Simulation summary

crystal  symmetry  case  method  result
orthorhombic Pb2SbVO6  Amm2  +0.75% biaxial strain in the (100) plane  PET-MAD-S 1.6 (machine-learned potential)  elastic strain energy 0.414 meV/atom; mean biaxial stress (tension positive) 0.505 GPa
monoclinic Pt2Pd2GeSi  Cm  +2.4% uniaxial strain along [010]  r²SCAN  electronic density of states near the Fermi level (within about 0.4 eV) 0.336 states/eV per atom; uniaxial normal stress (compression negative) 2.234 GPa